DFT results

compound; symmetry; theory; result
Zr6Ge2B; P-62m; r²SCAN; "plasma frequency 2.75 eV; square root of the mean-square Fermi velocity 2.76 ×10⁵ m/s; resistivity–mean free path product (ρλ) 20.2 ×10⁻¹⁶ Ω m²; minimum unscreened plasma frequency 1.98 eV; highest plasma frequency ω_p in any direction 3.86 eV; ρλ product along the best axis 11.3 ×10⁻¹⁶ Ω m²"
Y2ScZr; Amm2; r²SCAN; average volume per atom 28 Å³ per atom